formula  space group  theory  remark  energy relative to the P3221 structure [meV/atom]
beta-HgS  F-43m  r2SCAN meta-GGA  doubtful: it includes the strain energy of another functional's geometry  17.89